Calculated properties

With one-shot HSE06 on r2SCAN+rVV10 orbitals and geometries, we obtain for an unsupported ultrathin film of rutile-phase GeO2 (P42/mnm) consisting of 6 cation planes parallel to (110) (2×1 cell, bare, doped with 2 N for O and 1 O vacancy per 36 Å² cell, dopants in the middle layers) (remark: not checked against measurements; the k-mesh can miss a band edge) an IP (average of both sides) of 8.82 eV, an average electron affinity (EA) of the top and bottom surfaces of 5.88 eV and a calculated VBM–CBM gap (counting any surface states) of 2.94 eV.
Calculations on an O atom (bonded to 3 In and 1 Ga; 3.61 Å from the defect) at an O vacancy holding one H (charge +1; as H on metal; the missing O was bonded to 2 In and 2 Ga; nearest metals Ga at 1.6 Å, In at 2.2 Å, In at 2.3 Å, Ga at 2.6 Å and Ga at 3.6 Å) in non-crystalline In-Ga oxide of metal composition In:Ga = 1:1 with HSE06 on r2SCAN geometries (remark: such values missed their lab check; a learned potential made the glass) yield an oxygen-17 quadrupolar coupling C_Q of -4.12 MHz.
Calculations on an N atom (in C8H26N4Zr; bonded to H, 2 C and Zr; donating an H bond to O; one of 2 alike) of reacted Zr(NMe2)4 (turned into C8H26N4Zr (with H2 from the slab, on O)) on hydroxylated m-HfO2(001) slab with 7.6 bridge-bonded OH per nm² of surface (coverage 0.95 × 10¹⁴ cm⁻²) with HSE06 ΔSCF on r2SCAN+rVV10 geometries (remark: its lab check passed, but had no case like this; other products may be lower) yield a N 1s core ionization energy (relative to the vacuum level of the surface with no adsorbate, calibrated using one experimental peak) of 404.66 eV.
With rev-vdW-DF2, we obtain for an adatom of Al on the Se face on free-standing monolayer WSSe (Janus 2H) a stable charge state at midgap Fermi level of 1 e.
With DFT (r2SCAN), we obtain for an O atom (bonded to 4 Zn; 3.82 Å from the defect) at interstitial H (charge -1; as a hydroxyl; nearest metals Zn at 2.3 Å, Zn at 2.3 Å, Zn at 2.4 Å, Zn at 2.6 Å and Zn at 2.9 Å) in non-crystalline Ga-Zn oxide of metal composition Ga:Zn = 1:5 (remark: such values missed their lab check; a learned potential made the glass; it may ionize in a larger cell; metals trap two of the electrons, and in HSE06 such forms are almost never as stable as charge +1; includes a lasting rearrangement of the glass; the sign means little, as η is near 1) an oxygen-17 quadrupolar coupling C_Q of -1.68 MHz and an electric field gradient asymmetry parameter of 0.94.
With DFT (r2SCAN), we obtain for an O atom (bonded to 1 In, 1 Ga and 1 Zn; 2.63 Å from the defect) at an O vacancy holding one H (charge -1; as H on metal; the missing O was bonded to 1 In, 1 Ga and 1 Zn; nearest metals In at 1.6 Å, Zn at 1.9 Å, Ga at 2.1 Å, Ga at 3.1 Å and Ga at 3.3 Å) in amorphous InGaZnO_x (In/Ga/Zn molar ratio 1/2/1) (remark: not checked against measurements; a learned potential made the glass; it may ionize in a larger cell; metals trap two of the electrons, and in HSE06 such forms are almost never as stable as charge +1; includes a lasting rearrangement of the glass; without the cell's charged background, about 0.2 eV higher per unit of positive charge; with the core hole its sign may differ) an initial-state chemical shift of the O 1s binding energy from its mean in the defect-free film of -0.23 eV and a defect-induced initial-state shift in the O 1s binding energy of the same atom of -0.48 eV.
Calculations on diffusion of the pair of substitutional Zn and a vacancy on Si sites in bulk MnP-type NiSi with DFT (PBEsol) (remark: not checked against measurements) yield an E_m of 1.44 eV.
With r2SCAN+rVV10//rev-vdW-DF2, we obtain for the surface reaction SiH2Cl2_ad → SiH2Cl_ad + Cl_ad on Si-terminated WSi2(112) (tetragonal phase) in the presence of 18.5 coadsorbed W per nm² (in-plane cell area 1.24 nm²) (remark: the same calculation in rev-vdW-DF2 missed its lab check on clean surfaces' barriers; the layer is metastable; only an estimate, as no saddle converged; further bonds break past the saddle) a saddle-point energy with respect to the gaseous reactant of -4.26 eV.
Calculations on the polar Pca2₁ phase of ZrO2 with 3.12 cat.% Zn and compensating vacancies on 1.56% of O sites (biaxially strained (0%) (111) film, single Zr31ZnO63 SQS, coherent polarization reversal, O-crossing path through Pbcm (cation planes traversed)) with DFT (LDA) (remark: not checked against measurements) yield a barrier height for polarization switching of 128.1 meV per formula unit, an energy of the polarization-reversed state with respect to the starting state, for a fixed dopant arrangement of 0.0 meV per formula unit and a P_s = ΔP/2 along the c axis of 65.9 μC cm⁻².
Calculations on interstitially incorporated Co in amorphous Si4O5N2 (net charge +2, Fermi energy at midgap, cell average over ground-state sites) with r2SCAN+rVV10 on r2SCAN geometries (remark: not checked against measurements; a learned potential made the glass) yield a formation energy in the Co-rich limit (bulk Co reference) of 3.32 eV and a solution energy relative to an isolated Co atom of -1.57 eV.
Calculations on an O vacancy with added H and OH near the interface of SiO2 on Si(001) (model 2) (0.8 Å from interface 1 on the Si side) with hybrid DFT (HSE06) (remark: one site in one model; its rebonding leaves an atom further out short of a bond; this method missed its lab check) yield a one third of the trace of the 29Si hyperfine tensor A, atom with the most spin, charge state -1 of -351.0 MHz.
With HISS, we obtain for C on O's site in rutile SnO2 (P42/mnm) (net spin 0 μB at charge +6 and 1 μB at charge +5) (remark: it has rearranged away from the named sites; the same atoms are lower as another defect; one charge is never the lowest (negative U); an unsure charge correction; from an extrapolated curve; such values missed their lab check) a lattice relaxation energy in charge state +5, starting from the relaxed structure of charge state +6 of 0.88 eV and a HR factor, q = +5, starting at the q = +6 geometry of 31.
With rev-vdW-DF2 on r2SCAN+rVV10 geometries, we obtain for one Ti atom on free-standing monolayer 1H-MoS2 with one S vacancy in the upper face, at 4% biaxial tension (remark: not checked against measurements) an energy barrier for penetration through the sheet from above, measured from the landing site of 2.83 eV and a penetration barrier from below, relative to the landing site of 1.04 eV.
With r2SCAN on r2SCAN+rVV10 geometries, we obtain for a C atom (bonded to 3 H and In; C-In 2.17 Å) of intact adsorbed InMe3 on bare GaN (10-10) substrate (coverage 1.01 × 10¹⁴ cm⁻²) (remark: at best metastable, as a reacted form is lower) an atoms-in-molecules (AIM) charge on C in the ground state of -0.41 e, a C Bader charge (core-hole state, incl. hole charge) of -1.21 e and an extra electrons in the adsorbate's Bader volumes with the core hole relative to the ground state (overestimate of charge transfer) of 0.17.
With DFT (r2SCAN), we obtain for the point defect Au_La in rhombohedral perovskite LaAlO3 an Au–O nearest-neighbour bond length for charge -3 of 2.74 Å, an off-center distance of the Au dopant, charge state -3 of 0.01 Å, an Au–O nearest-neighbour bond length for charge -4 of 2.81 Å and an off-center distance of the Au dopant, charge state -4 of 0.01 Å.
With rev-vdW-DF2, we obtain for Al/Ru-terminated RuAl(110) with adsorbed CH2C(N)NC an intramolecular C–H bond length of the adsorbed species of 1.09 Å.
Calculations on gaseous InEt2Cl (name: chlorodiethylindium) with G0W0@ωB97X-D3(BJ)//ωB97X-D3(BJ) (remark: not checked against measurements) yield an E_B of occupied level 14 (numbered from the HOMO, degenerate levels grouped) of 24.7 eV.
Calculations on diffusion of interstitial lithium in Ta4N3 (I4/mmm) (defect rock salt, vacancies ordered) with DFT (r2SCAN) yield a Bader charge of Li in the lowest-energy configuration of 0.71 e, a μ(Li) in the lowest-energy state of 0 μB, a ground-state relaxation volume of 6.9 Å3 and a d_min(Li-Ta) in the lowest-energy configuration of 2.22 Å.
With rev-vdW-DF2, we obtain for RhCl(PF3)2(ads) → Rh(PF3)2(ads) + Cl(ads) on Rh(211) at a Cl precoverage of 5.6 nm⁻² (in-plane cell area 1.78 nm²) (remark: this method missed its lab check on clean surfaces' barriers; the saddle has no imaginary mode on a rigid slab; the clean surface's value is doubtful) an E_TS(covered) − E_TS(clean), both relative to the gas phase of 1.53 eV.
With r2SCAN with semicore states, we obtain for an O atom (bonded to 1 Ga and 2 Zn at 1.87 to 1.96 Å) in non-crystalline Ga-Zn oxide of metal composition Ga:Zn = 2:1 (undefected host, quenched structure no. 8) (remark: such values missed their lab check; a learned potential made the glass; the sign means little, as η is near 1) an oxygen-17 quadrupolar coupling C_Q of -3.82 MHz.
Calculations on the F_N substitutional defect near the Al2O3/GaN(0001) interface (6.2 Å into the GaN from its (0001) gallium-face interface with Al2O3 (interface 1)) with TASK (remark: one site in one model; shallow levels aren't counted) yield a lowest-energy charge state with the Fermi level at the GaN valence band edge of 2 e and a most stable defect charge when the Fermi energy is at the bottom of the GaN conduction band of 0.00 e.
With DFT (r2SCAN), we obtain for the recoil ejection of F from the surface of MoS2 monolayer with 1.4 added F atoms/nm² (outermost F atom with 1 F-S bond to the surface, recoil along the outward surface normal, 1.40 nm² cell, 0 K) (remark: not checked against measurements) a single-point removal energy of neutral F with no geometry optimization of 2.42 eV.
Calculations on the Ti_Si–P_Si center in 4H-SiC (P63mc) (4H polytype, charge 0, spin 1/2, on the quasi-cubic site of Si and the quasi-cubic site of Si, about C1 symmetry, nucleus: P with 4 C at 1.75 to 1.83 Å, part of the defect, 3.16 Å from the atom with the most spin) with hybrid DFT (HSE06) (remark: the isotropic part lacks core polarization) yield a ³¹P A-tensor principal component of least magnitude of 128 MHz, a ³¹P principal hyperfine coupling constant (intermediate in magnitude) of 129 MHz and a ³¹P A-tensor principal component of greatest magnitude of 144 MHz.
Calculations on one hydrogen atom introduced into the amorphous Ta4N structure (averaged over supercells, no ZPE correction) with RPBE on rescaled r2SCAN geometries (remark: not checked against measurements; a learned potential made the glass) yield a dissolution energy per atom from gaseous H2 at the most stable site of -0.36 eV.